DFT results

Formula; Space group; System; Functional; Remark; ΔE_sub [eV]
Pd6CuBi; P4/mmm, no. 123; lead at the bismuth position, substitution level 1/4; rev-vdW-DF2; doubtful: it includes the strain energy of another functional's geometry; 0.1
MgTe; F-43m, no. 216; arsenic at the tellurium position, substitution level 1/16; DFT (PBEsol); -; 2.1
Ba5Ta4O15; P-3m1; Hf substituting for Ta (3-fold site), 1 in 4; r2SCAN+D3(BJ); -; 1.7
MgSiO3 post-perovskite; Cmcm, no. 63; ruthenium at the magnesium position, substitution level 1/12; hybrid DFT (HSE06); -; 6.0
fischesserite Ag3AuSe2; -; phosphorus at the selenium position, substitution level 1/8; PET-OMAD-S (machine-learned potential); -; 0.7
Pd2Cu13; P-1, no. 2; silver at the palladium position, substitution level 1/4; r2SCAN+SOC; doubtful: it includes the strain energy of another functional's geometry; 0.8
zinc-blende GaAs; F-43m, no. 216; chlorine at the arsenic position, substitution level 1/27; DFT-LDA; doubtful; 0.8
BaRhSbO6; P312; Os substituting for Rh, 1 in 6; DFT (r2SCAN); -; -1.8
Ti3AlC2 MAX phase; -; oxygen at the carbon position, substitution level 1/16; hybrid DFT (HSE06); -; -3.4
EuRu2P2; I4/mmm; Cu substituting for Ru, 1 in 10; hybrid DFT (HSE06); doubtful: it includes the strain energy of another functional's geometry; 2.4
L12 TiPt3; -; yttrium at the platinum position, substitution level 1/24; DFT (r2SCAN); -; 1.2
LaFeSi2; Cmcm, no. 63; arsenic at the silicon position (5-fold site), substitution level 1/16; r2SCAN+SOC; doubtful: it includes the strain energy of another functional's geometry; -0.2
BaAg4As2; P42/mnm, no. 136; selenium at the arsenic position, substitution level 1/8; DFT (r2SCAN); -; -0.8
W4Ag; I4/m, no. 87; copper at the silver position, substitution level 1/5; PET-OMat-S (machine-learned potential); -; -0.6
Ga6P5As; P31m, no. 157; sulfur at the phosphorus position (site 2 of 2), substitution level 1/15; DFT (r2SCAN); doubtful; 0.6
La3Co2Sn7; P2/m, no. 10; platinum at the cobalt position, substitution level 1/4; SevenNet-l3i5 (machine-learned potential); -; -1.0